DFT results

AgAlP₂Se₆ (space group C2) was studied in r2SCAN+rVV10, where its cell volume per atom equals 23.6 Å^3/atom. Within GGA-PBEsol, HfTi₂As (space group P4₂/n) is found to have a cell volume per atom of 17.2 Å^3/atom.